DFT results

Calculations on padmaite (BiPdSe) (r2SCAN structure) with LAK yield a product ρλ of resistivity and mean free path (constant mean free path) of 30.3 ×10⁻¹⁶ Ω m².